{"formula": "CaLaPtCu", "sg": "Amm2", "xc": "r²SCAN", "La 5d electron count per atom (filled states)": 2.3, "DOS-weighted average of E − EF over occupied La 5d states [eV]": -2.43, "La 4f electron count per atom (filled states)": 0.2, "DOS-weighted average of E − EF over occupied La 4f states [eV]": -2.22, "Pt 5d electron count per atom (filled states)": 9.1, "DOS-weighted average of E − EF over occupied Pt 5d states [eV]": -3.44}
{"formula": "Ag2Sc3", "sg": "I4/mmm, no. 139", "xc": "r²SCAN", "Sc 3d electron count per atom (filled states)": 1.9, "DOS-weighted average of E − EF over occupied Sc 3d states [eV]": -1.35, "Ag 4d electron count per atom (filled states)": 9.7, "DOS-weighted average of E − EF over occupied Ag 4d states [eV]": -5.34}
{"formula": "RhRuEuGe2", "sg": "I-4m2, no. 119", "xc": "r²SCAN", "Rh 4d electron count per atom (filled states)": 8.3, "DOS-weighted average of E − EF over occupied Rh 4d states [eV]": -2.81, "Ge 4s electron count per atom (filled states)": 1.3, "DOS-weighted average of E − EF over occupied Ge 4s states [eV]": -9.23, "Ge 4p electron count per atom (filled states)": 2.7, "DOS-weighted average of E − EF over occupied Ge 4p states [eV]": -3.42}
{"formula": "LaRuZn3", "sg": "P21/m", "xc": "r²SCAN", "La 5d electron count per atom (filled states)": 2.8, "DOS-weighted average of E − EF over occupied La 5d states [eV]": -2.57, "La 4f electron count per atom (filled states)": 0.3, "DOS-weighted average of E − EF over occupied La 4f states [eV]": -1.52, "Ru 4d electron count per atom (filled states)": 7.7, "DOS-weighted average of E − EF over occupied Ru 4d states [eV]": -1.84}
{"formula": "C9H15NO8", "sg": "P21", "xc": "r²SCAN+rVV10", "N 2p electron count per atom (filled states)": 3.3, "band center ε_2p − E_VBM of occupied N states [eV]": -7.74}
{"formula": "AgSnSbTe3", "sg": "P21/m", "xc": "r²SCAN+rVV10", "Ag 4d electron count per atom (filled states)": 9.9, "band center ε_4d − E_VBM of occupied Ag states [eV]": -4.46, "Sn 5s electron count per atom (filled states)": 1.9, "band center ε_5s − E_VBM of occupied Sn states [eV]": -6.27, "Sn 5p electron count per atom (filled states)": 1.9, "Sb 5s electron count per atom (filled states)": 1.9}
{"formula": "PtFe2", "sg": "P63/mmc, no. 194", "xc": "r²SCAN", "Fe 3d electron count per atom (filled states)": 6.7, "DOS-weighted average of E − EF over occupied Fe 3d states [eV]": -2.63, "Pt 5d electron count per atom (filled states)": 9.0, "DOS-weighted average of E − EF over occupied Pt 5d states [eV]": -3.45}
{"formula": "Sn2Pt3Ni3", "sg": "Pmmm, no. 47", "xc": "r²SCAN", "Ni 3d electron count per atom (filled states)": 8.9, "DOS-weighted average of E − EF over occupied Ni 3d states [eV]": -1.54, "Pt 5d electron count per atom (filled states)": 9.0, "DOS-weighted average of E − EF over occupied Pt 5d states [eV]": -3.71, "Sn 5s electron count per atom (filled states)": 1.4, "DOS-weighted average of E − EF over occupied Sn 5s states [eV]": -8.41}
{"formula": "ZrNi5Al4", "sg": "P4/mmm", "xc": "r²SCAN", "Zr 4d electron count per atom (filled states)": 3.2, "DOS-weighted average of E − EF over occupied Zr 4d states [eV]": -2.27, "Ni 3d electron count per atom (filled states)": 8.9, "DOS-weighted average of E − EF over occupied Ni 3d states [eV]": -2.36, "Al 3p electron count per atom (filled states)": 2.4, "DOS-weighted average of E − EF over occupied Al 3p states [eV]": -4.46}
{"formula": "Ga2V4C", "sg": "Fd-3m, no. 227", "xc": "r²SCAN", "C 2p electron count per atom (filled states)": 3.3, "DOS-weighted average of E − EF over occupied C 2p states [eV]": -3.89}
{"formula": "AlIr2Co2Hf2Mg", "sg": "P-4m2, no. 115", "xc": "r²SCAN", "Al 3p electron count per atom (filled states)": 2.4, "DOS-weighted average of E − EF over occupied Al 3p states [eV]": -3.63}
{"formula": "Sr3La3Ge4", "sg": "Amm2", "xc": "r²SCAN", "Ge 4p electron count per atom (filled states)": 3.3, "DOS-weighted average of E − EF over occupied Ge 4p states [eV]": -1.60}